With r2SCAN meta-GGA, we obtain for Cu2ZnSnS3Se [Cc] a calculated density of 4.862 g cm⁻³, a mean nearest-neighbour distance of 2.318 Å, an a of 10.93 Å, a cell length b of 7.810 Å, a unit cell dimension c of 7.784 Å and a cell angle beta (conventional cell) of 90.09 °.
Calculations on TaV5C4 [P4/m] with r2SCAN meta-GGA yield a calculated density of 8.201 g cm⁻³, a mean nearest-neighbour distance of 2.175 Å, an a of 5.768 Å, a unit cell dimension c of 2.944 Å and an average distance from the Ta site to its 4 nearest neighbors of 2.240 Å.
Calculations on TiTa2Mo [P42/mmc] with r2SCAN meta-GGA yield a calculated density of 12.29 g cm⁻³, a mean nearest-neighbour distance of 2.787 Å, an a of 6.500 Å and a unit cell dimension c of 6.470 Å.
Calculations on Fe6ZnSi [P-6m2] with DFT (PBEsol) yield a calculated density of 8.003 g cm⁻³, a mean nearest-neighbour distance of 2.460 Å, an a of 5.023 Å, a unit cell dimension c of 4.069 Å and an average distance from the Zn site to its 12 nearest neighbors of 2.519 Å.
Calculations on Fe5Pt4Pd [Pmmm] with DFT (PBEsol) yield a calculated density of 14.49 g cm⁻³, a mean nearest-neighbour distance of 2.650 Å, an a of 2.681 Å, a cell length b of 3.713 Å, a unit cell dimension c of 13.42 Å and an average distance from the Pd site to its 12 nearest neighbors of 2.667 Å.
With r2SCAN meta-GGA, we obtain for Co2PtFe8 [C2/m] a calculated density of 9.512 g cm⁻³, a mean nearest-neighbour distance of 2.458 Å, an a of 11.94 Å, a cell length b of 4.079 Å, a unit cell dimension c of 6.314 Å and a cell angle beta (conventional cell) of 120.4 °.
Calculations on ZnSnN2 [R3m] (space group Cm before optimization) with r²SCAN+D3(BJ) yield a calculated density of 6.528 g cm⁻³, a mean nearest-neighbour distance of 2.037 Å, an a of 3.380 Å, a unit cell dimension c of 16.36 Å and a minimum distance from Sn to any other atom of 2.013 Å.
With DFT (PBEsol), we obtain for NaMg4PAs2 [P4/mmm] a calculated density of 2.704 g cm⁻³, a mean nearest-neighbour distance of 2.739 Å, an a of 4.343 Å, a unit cell dimension c of 9.799 Å and an average distance from the Na site to its 20 nearest neighbors of 3.871 Å.
With r2SCAN meta-GGA, we obtain for SrSnS3 [Pm-3m] a calculated density of 4.008 g cm⁻³, a mean nearest-neighbour distance of 2.709 Å, an a of 5.004 Å and an average distance from the Sn site to its 6 nearest neighbors of 2.502 Å.
Calculations on Pb3Cd2Se2Te3 [R3m] with r2SCAN meta-GGA yield a calculated density of 7.709 g cm⁻³, a mean nearest-neighbour distance of 3.040 Å, an a of 4.395 Å, a unit cell dimension c of 53.58 Å and an average distance from the Cd site to its 6 nearest neighbors of 3.018 Å.
With DFT (PBEsol), we obtain for Y2Al3BN6 [R3] a calculated density of 3.884 g cm⁻³, a mean nearest-neighbour distance of 1.815 Å, an a of 5.536 Å, a unit cell dimension c of 17.09 Å and an average distance from the Y site to its 4 nearest neighbors of 2.242 Å.
Calculations on ScCoF6 [R-3] with r2SCAN meta-GGA yield a calculated density of 3.428 g cm⁻³, a mean nearest-neighbour distance of 1.921 Å, an a of 5.167 Å, a unit cell dimension c of 13.69 Å and an average distance from the Sc site to its 6 nearest neighbors of 2.024 Å.